Q: What does MACE-MPA-0 (machine-learned potential) give for TaHfSi$_2$C$_4$ in P3m1?
A: The Hill-averaged shear modulus G$_H$ is 44.92 GPa, the Young's modulus (Voigt–Reuss–Hill average) is 124.0 GPa, the elastic stiffness constant C$_{11}$ is 279.0 GPa, the elastic stiffness constant C$_{12}$ is 120.2 GPa, the elastic stiffness constant C$_{13}$ is 109.2 GPa and the elastic stiffness constant C$_{33}$ is 311.3 GPa.

Q: What does DFT-PBEsol give for SnZnAg$_2$S$_3$Te in Cm?
A: The Hill-averaged shear modulus G$_H$ is 17.06 GPa, the Young's modulus (Voigt–Reuss–Hill average) is 46.58 GPa, the Poisson's ratio from the Hill-averaged bulk and shear moduli is 0.365, the v$_L$ (polycrystal) is 3.865 km/s, the aggregate shear-wave velocity V$_S$ is 1.782 km/s and the elastic Debye temperature θ$_D$ is 206.9 K.

Task: estimate the MACE-MPA-0 (machine-learned potential) result for SnCo$_2$MnSc$_2$ in P$\bar{3}$m1.
Answer: Hill-averaged shear modulus G$_H$ 55.75 GPa, Young's modulus (Voigt–Reuss–Hill average) 139.1 GPa, elastic stiffness constant C$_{11}$ 167.3 GPa, elastic stiffness constant C$_{12}$ 43.45 GPa, elastic stiffness constant C$_{13}$ 50.84 GPa and elastic stiffness constant C$_{33}$ 207.4 GPa

Q: What does MACE-MPA-0 (machine-learned potential) give for AgPtSc$_2$ in P4/mmm?
A: The Hill-averaged shear modulus G$_H$ is 34.22 GPa, the Young's modulus (Voigt–Reuss–Hill average) is 91.22 GPa, the elastic stiffness constant C$_{11}$ is 121.3 GPa, the elastic stiffness constant C$_{12}$ is 76.67 GPa, the elastic stiffness constant C$_{13}$ is 73.99 GPa and the elastic stiffness constant C$_{33}$ is 125.7 GPa.

Task: estimate the MACE-MPA-0 (machine-learned potential) result for Zr3Ru3Ir3AlIn2 in Imm2.
Answer: Hill-averaged shear modulus G$_H$ 76.41 GPa, Young's modulus (Voigt–Reuss–Hill average) 202.8 GPa, maximum zone-centre phonon frequency ω$_{max}$ of the modelled cell 278.6 1/cm, excess enthalpy over a mechanical mixture of F$\bar{4}$3m ZrRuIrAl and F$\bar{4}$3m ZrRuIrIn 5.238 meV atom⁻¹, Poisson's ratio from the Hill-averaged bulk and shear moduli 0.327 and v$_L$ (polycrystal) 5.041 km/s

Task: estimate the PET-MAD-S 1.6+D3(BJ) (machine-learned potential) result for Sr$_4$Cl$_3$FAt$_4$ in I$\bar{4}$2m.
Answer: Hill-averaged shear modulus G$_H$ 10.97 GPa, Young's modulus (Voigt–Reuss–Hill average) 29.02 GPa, elastic stiffness constant C$_{11}$ 48.31 GPa, elastic stiffness constant C$_{12}$ 13.13 GPa, elastic stiffness constant C$_{13}$ 22.83 GPa and elastic stiffness constant C$_{33}$ 32.29 GPa

Task: estimate the SevenNet-0 (machine-learned potential) result for CrLaSi$_2$ in Cmcm (remark: not the ground state).
Answer: Hill-averaged shear modulus G$_H$ 33.43 GPa, Young's modulus (Voigt–Reuss–Hill average) 89.36 GPa, Poisson's ratio from the Hill-averaged bulk and shear moduli 0.337, v$_L$ (polycrystal) 5.022 km/s, aggregate shear-wave velocity V$_S$ 2.493 km/s and elastic Debye temperature θ$_D$ 311.8 K

Task: estimate the PET-MAD-S 1.6 (machine-learned potential) result for HgLiCsS$_2$ in I$\bar{4}$m2.
Answer: Hill-averaged shear modulus G$_H$ 15.56 GPa, Young's modulus (Voigt–Reuss–Hill average) 38.91 GPa, elastic stiffness constant C$_{11}$ 59.36 GPa, elastic stiffness constant C$_{12}$ 7.93 GPa, elastic stiffness constant C$_{13}$ 14.61 GPa and elastic stiffness constant C$_{33}$ 42.27 GPa

Task: estimate the PET-OMAD-S (machine-learned potential) result for CuHfSiP in P4/nmm.
Answer: Hill-averaged shear modulus G$_H$ 85.05 GPa, Young's modulus (Voigt–Reuss–Hill average) 213.5 GPa, elastic stiffness constant C$_{11}$ 265.3 GPa, elastic stiffness constant C$_{12}$ 108.7 GPa, elastic stiffness constant C$_{13}$ 90.32 GPa and elastic stiffness constant C$_{33}$ 210.8 GPa

Task: estimate the PET-MAD-S 1.6 (machine-learned potential) result for Zn$_2$Au$_5$Ag in I4/mmm.
Answer: Hill-averaged shear modulus G$_H$ 18.21 GPa, Young's modulus (Voigt–Reuss–Hill average) 51.73 GPa, elastic stiffness constant C$_{11}$ 121.4 GPa, elastic stiffness constant C$_{12}$ 97.49 GPa, elastic stiffness constant C$_{13}$ 102.7 GPa and elastic stiffness constant C$_{33}$ 125.8 GPa

Task: estimate the DFT-PBEsol result for SbInSe$_3$ in P2$_1$/m.
Answer: Hill-averaged shear modulus G$_H$ 18.22 GPa, Young's modulus (Voigt–Reuss–Hill average) 45.69 GPa, Poisson's ratio from the Hill-averaged bulk and shear moduli 0.254, v$_L$ (polycrystal) 3.060 km/s and aggregate shear-wave velocity V$_S$ 1.758 km/s

Q: What does SevenNet-l3i5 (machine-learned potential) give for VZrSb in I4/mmm?
A: The Hill-averaged shear modulus G$_H$ is 47.56 GPa, the Young's modulus (Voigt–Reuss–Hill average) is 128.4 GPa, the elastic stiffness constant C$_{11}$ is 171.1 GPa, the elastic stiffness constant C$_{12}$ is 120.1 GPa, the elastic stiffness constant C$_{13}$ is 116.1 GPa and the elastic stiffness constant C$_{33}$ is 260.0 GPa.

Task: estimate the PET-OMAD-S (machine-learned potential) result for ZnV$_2$Nb$_3$ in Cmmm.
Answer: Hill-averaged shear modulus G$_H$ 37.03 GPa, Young's modulus (Voigt–Reuss–Hill average) 102.9 GPa, maximum zone-centre phonon frequency ω$_{max}$ of the modelled cell 254.3 1/cm, excess enthalpy over a mechanical mixture of Cmmm V$_5$Zn and Cmmm Nb$_5$Zn 21.23 meV atom⁻¹, Poisson's ratio from the Hill-averaged bulk and shear moduli 0.389 and v$_L$ (polycrystal) 5.043 km/s

Task: estimate the PET-OMAD-S (machine-learned potential) result for magnesium boronitride in P4/mmm.
Answer: Hill-averaged shear modulus G$_H$ 61.53 GPa, Young's modulus (Voigt–Reuss–Hill average) 157.9 GPa, elastic stiffness constant C$_{11}$ 263.0 GPa, elastic stiffness constant C$_{12}$ 32.10 GPa, elastic stiffness constant C$_{13}$ 59.55 GPa and elastic stiffness constant C$_{33}$ 264.9 GPa

Task: estimate the PET-OMat-S (machine-learned potential) result for ZnY$_3$ in P4/mmm.
Answer: Hill-averaged shear modulus G$_H$ 24.44 GPa, Young's modulus (Voigt–Reuss–Hill average) 61.68 GPa, elastic stiffness constant C$_{11}$ 70.35 GPa, elastic stiffness constant C$_{12}$ 32.82 GPa, elastic stiffness constant C$_{13}$ 31.17 GPa and elastic stiffness constant C$_{33}$ 59.48 GPa

Task: estimate the PET-MAD-S 1.6 (machine-learned potential) result for Ca$_2$BaF$_6$ in Immm.
Answer: Hill-averaged shear modulus G$_H$ 30.44 GPa, Young's modulus (Voigt–Reuss–Hill average) 80.43 GPa, Poisson's ratio from the Hill-averaged bulk and shear moduli 0.321, v$_L$ (polycrystal) 5.407 km/s, aggregate shear-wave velocity V$_S$ 2.777 km/s and elastic Debye temperature θ$_D$ 371.4 K

Task: estimate the DFT-PBEsol result for AlIn$_3$As$_2$Sb$_2$ in Cmm2.
Answer: Hill-averaged shear modulus G$_H$ 24.05 GPa, Young's modulus (Voigt–Reuss–Hill average) 62.31 GPa, Poisson's ratio from the Hill-averaged bulk and shear moduli 0.295, Vickers hardness predicted by an empirical model 3.632 GPa, v$_L$ (polycrystal) 3.947 km/s and aggregate shear-wave velocity V$_S$ 2.127 km/s

Task: estimate the DFT-PBEsol result for MgSr$_2$Ba in Fm$\bar{3}$m.
Answer: Hill-averaged shear modulus G$_H$ 9.65 GPa, Young's modulus (Voigt–Reuss–Hill average) 23.62 GPa, elastic stiffness constant C$_{11}$ 20.68 GPa, elastic stiffness constant C$_{12}$ 11.05 GPa, elastic stiffness constant C$_{44}$ 15.31 GPa and orientationally averaged unscreened plasma frequency 2.344 eV

Q: What does SevenNet-l3i5 (machine-learned potential) give for Cd$_3$Hg$_2$MgS$_3$Te$_3$ in P31m?
A: The Hill-averaged shear modulus G$_H$ is 13.02 GPa, the Young's modulus (Voigt–Reuss–Hill average) is 35.22 GPa, the maximum zone-centre phonon frequency ω$_{max}$ of the modelled cell is 319.2 1/cm, the excess enthalpy over a mechanical mixture of P3m1 MgCdSTe and P3m1 HgCdSTe is -0.819 meV atom⁻¹, the Poisson's ratio from the Hill-averaged bulk and shear moduli is 0.353 and the v$_L$ (polycrystal) is 3.203 km/s.

Task: estimate the SevenNet-0 (machine-learned potential) result for Mg$_4$Te$_3$O in P$\bar{4}$3m.
Answer: Hill-averaged shear modulus G$_H$ 12.86 GPa, Young's modulus (Voigt–Reuss–Hill average) 35.27 GPa, elastic stiffness constant C$_{11}$ 58.39 GPa, elastic stiffness constant C$_{12}$ 39.49 GPa, elastic stiffness constant C$_{44}$ 15.79 GPa and Poisson's ratio from the Hill-averaged bulk and shear moduli 0.372

Task: estimate the MACE-MPA-0 (machine-learned potential) result for Ag$_2$Y$_3$La in P4/mmm.
Answer: Hill-averaged shear modulus G$_H$ 24.09 GPa, Young's modulus (Voigt–Reuss–Hill average) 60.97 GPa, elastic stiffness constant C$_{11}$ 78.19 GPa, elastic stiffness constant C$_{12}$ 32.04 GPa, elastic stiffness constant C$_{13}$ 30.47 GPa and elastic stiffness constant C$_{33}$ 54.28 GPa

Task: estimate the MACE-MPA-0 (machine-learned potential) result for Sc$_3$GeSe$_2$ in Immm.
Answer: Hill-averaged shear modulus G$_H$ 52.88 GPa, Young's modulus (Voigt–Reuss–Hill average) 125.6 GPa, Poisson's ratio from the Hill-averaged bulk and shear moduli 0.187, v$_L$ (polycrystal) 5.304 km/s, aggregate shear-wave velocity V$_S$ 3.290 km/s and elastic Debye temperature θ$_D$ 393.3 K

Task: estimate the DFT-PBEsol result for Sc3InO6 in R-3.
Answer: Hill-averaged shear modulus G$_H$ 71.20 GPa, Young's modulus (Voigt–Reuss–Hill average) 187.9 GPa, elastic stiffness constant C$_{11}$ 272.0 GPa, elastic stiffness constant C$_{12}$ 110.6 GPa and elastic stiffness constant C$_{13}$ 136.4 GPa

Q: What does PET-MAD-S 1.6 (machine-learned potential) give for Ga$_3$NPSb in P3m1?
A: The Hill-averaged shear modulus G$_H$ is 28.73 GPa, the Young's modulus (Voigt–Reuss–Hill average) is 76.52 GPa, the elastic stiffness constant C$_{11}$ is 102.0 GPa, the elastic stiffness constant C$_{12}$ is 63.02 GPa, the elastic stiffness constant C$_{13}$ is 49.37 GPa and the elastic stiffness constant C$_{33}$ is 162.2 GPa.